DFT results

Formula; Symmetry; System; Functional; Remark; Result; expt.
L10 NiFe; P4/mmm; +1% biaxial strain in the (001) plane, other dimensions held; PET-OMat-S (machine-learned potential); -; "E_strained − E_unstrained 2.399 meV/atom; direction-averaged in-plane stress σip (positive for tension) 3.357 GPa"; -
In2Ag2SeTe3; Pm, no. 6; Pm configuration, 50% heteroatomic pairs; r2SCAN+rVV10; -; electronic density of states near the Fermi level (within about 0.4 eV) 0.161 states/eV per atom; -
InCuNi; P3m1, no. 156; -; DFT (r2SCAN); -; electronic density of states near the Fermi level (within about 0.2 eV) 0.431 states/eV per atom; -
Si2GeO6; C2, no. 5; (001)-plane biaxial strain: -3%, cell clamped out of plane; hybrid DFT (HSE06); -; calculated band gap Eg 6.61 eV; -
CuCl2; P-3m1, no. 164; -; PBE+D3; doubtful: it includes the strain energy of another functional's geometry; formation enthalpy -0.47 eV per atom; CuCl2 (C2/m): formation enthalpy -220.1 kJ/mol (298 K)
ordered Zr0.25Ti0.75Si; Pm, no. 6; under biaxial strain of +2.4% in the (100) plane; PBE+rVV10L; -; calculated band gap Eg 0.00 eV; -
Ni9Fe2Mn; P-3m1, no. 164; under biaxial strain of -3% in the (0001) plane; DFT (PBE); -; "electronic density of states near the Fermi level (within about 0.4 eV) 0.808 states/eV per atom; spin polarization ratio near the Fermi energy -30.82 %; largest atomic spin magnetic moment 3.013 μB"; -
SnAu3; Pm-3m, no. 221; -; DFT-LDA; doubtful; mean carrier speed at the Fermi energy 9.141 10⁵ m/s; -